Simulation summary

rutile cell of 8 TiO$_2$ formula units in which germanium replaces 1 of the titanium atoms, (110) film, -2% biaxial strain, space group C2/m, ideal rutile axes with a ≤ b by DFT (LDA) (remark: not checked against measurements; for one orientation of the dopants) -> lattice constant a 4.516 Å, lattice constant b 4.516 Å, lattice constant c 2.858 Å, volume per formula unit 29.12 Å³, largest deviation of a cell angle from 90° 2.0 degrees
Si$_2$N$_2$O in the amorphous state, reaction Si-O + HCl → Si-Cl + H-O of one molecule with one Si-O bond, one bond chosen as representative, 1.63 Å long, coordination 2 O + 2 N at the attacked Si and 2 Si at the leaving O, angle at that O 135° by r²SCAN on r²SCAN+rVV10 geometries (remark: the same calculation in r2SCAN+rVV10 missed its lab check on reaction energies; a learned potential made the glass; the molecule splits at another bond first) -> reaction energy (from the free gas and the empty glass, negative if favourable) 1.86 eV
4H-SiC (P63mc), O migration by the vacancy mechanism, path: the lowest for long-range travel within one plane, on C's site, paired with a vacancy of C, charge +2 by DFT-PBEsol (remark: a rival form or path lies close; not checked against measurements) -> lowest principal value of the saddle's elastic dipole less the ground state's orientation average (positive if it expands the crystal) -19.7 eV, middle principal value of the saddle's elastic dipole less the ground state's orientation average (positive if it expands the crystal) -4.1 eV, highest principal value of the saddle's elastic dipole less the ground state's orientation average (positive if it expands the crystal) 29.1 eV
reaction Mo((CH3)3CN)2(N(CH3)2)2* → Mo(CH3C(CH2)(CH3)N)((CH3)3CN)(N(CH3)2)2* + H* on Si-terminated tetragonal MoSi2(112) by optB88-vdW//rev-vdW-DF2 (remark: the same calculation in rev-vdW-DF2 missed its lab check) -> activation barrier from the adsorbed reactant 2.03 eV, energy of the transition state relative to the gas-phase reactant -1.22 eV
reaction IrCp(CO)2(g) + 1/2 HCHO(g) → Ir(s) + CpH(g) + 5/2 CO(g) by CCSD(T) with measured sublimation enthalpies -> reaction enthalpy at 298 K 0.95 eV
antipolar orthorhombic (Pbca) Hf0.5Zr0.5O2 with Ti on 12.5% of the cation sites, stress-free, one quasi-random Hf14Zr14Ti4O64 cell by r²SCAN+rVV10 -> mean Bader charge of Ti 2.36 e, mean Bader charge of Hf 2.73 e, mean Bader charge of Zr 2.69 e, mean Bader charge of O -1.33 e
wurtzite GaN with Zn on 16.7% of the cation sites and Ti on 16.7% of the cation sites, stress-free, one quasi-random Ga32Zn8Ti8N48 cell by DFT-HSE06 (remark: not checked against measurements) -> longitudinal sound speed along c at open circuit 7.58 km/s
elementary step SiH$_4$* + Cl* → SiH$_3$* + HCl* on Cu(111) by harmonic transition-state theory on r²SCAN+rVV10//rev-vdW-DF2 (remark: the same calculation in rev-vdW-DF2 missed its lab check on barriers) -> log10 of the forward rate constant in s⁻¹ (200 °C, per site at unit coverages) 3.0, log10 of the forward rate constant in s⁻¹ (300 °C, per site at unit coverages) 4.7, log10 of the forward rate constant in s⁻¹ (400 °C, per site at unit coverages) 6.0, log10 of the backward rate constant in s⁻¹ (300 °C, per site at unit coverages) 11.1